Computed values

CH3O* dissociation to CH3* + O* at the (10-11) surface of ruthenium
functional: harmonic transition-state theory on rev-vdW-DF2
remark: this method missed its lab check on barriers
log10 of the forward rate constant in s⁻¹ at 200 °C: 0.2
log10 of the forward rate constant in s⁻¹ at 300 °C: 2.5
log10 of the forward rate constant in s⁻¹ at 400 °C: 4.1
log10(k_rev/s⁻¹) at 300 °C, per site at unit coverages: -6.9

the reaction CH3OH* + I* → CH3O* + HI* on Mo(110)
functional: harmonic transition-state theory on RPBE//rev-vdW-DF2
log10(kf/s⁻¹) at 200 °C, per site at unit coverages: -2.3
log10(kf/s⁻¹) at 300 °C, per site at unit coverages: 0.2
log10(kf/s⁻¹) at 400 °C, per site at unit coverages: 2.0
log10(k_rev/s⁻¹) at 300 °C, per site at unit coverages: 9.1

the reaction SiHF2* → SiHF* + F* on Rh(211)
functional: harmonic transition-state theory on optB88-vdW//rev-vdW-DF2
remark: the same calculation in rev-vdW-DF2 missed its lab check on barriers; only an estimate, as no saddle converged; further bonds break past the saddle
log10 of the forward rate constant in s⁻¹ at 200 °C: 4.5
log10 of the forward rate constant in s⁻¹ at 300 °C: 5.9
log10 of the forward rate constant in s⁻¹ at 400 °C: 6.9
log10(k_rev/s⁻¹) at 300 °C, per site at unit coverages: 7.5